Computed values

Compound; System; Theory; Remark; Log10 of the net rate per site in s⁻¹, ignoring competing reactions (150 °C); Log10 of the net rate per site in s⁻¹, ignoring competing reactions (250 °C); Log10 of the net rate per site in s⁻¹, ignoring competing reactions (350 °C)
clean (110) surface of tungsten; "reaction [C4H10N]* + Hf(NMe2)4 → NMe2* + [C4H10N]Hf(NMe2)3 (Hf(NMe2)4 = tetrakis(dimethylamido)hafnium) at a full inhibitor layer of butylamine (bound by BuNH2 → C4H10N* + ½ H2; 6.1 per nm²), 1.48 nm² cell, gas at 10 Pa"; transition-state theory on optB88-vdW//r²SCAN+rVV10; "not checked against measurements; an inhibitor lifts off the surface, over an unknown barrier; from a constrained structure, not a true saddle; the final products' energy is unknown; with estimated vibrations"; -93.1; -76.6; -65.4